[r²SCAN+rVV10] monoclinic P21/c Hf0.5Zr0.5O2 with 18.8% cation-site Er doping and 4.69% of O sites vacant for charge compensation, stress-free, one quasi-random Hf13Zr13Er6O61 cell: effective coordination of Er atoms = 6.5, average bond distance of Er to its bonded neighbors = 2.267 angstrom, effective coordination of Hf atoms = 6.6, average bond distance of Hf to its bonded neighbors = 2.125 angstrom, effective coordination of Zr atoms = 6.2, average bond distance of Zr to its bonded neighbors = 2.121 angstrom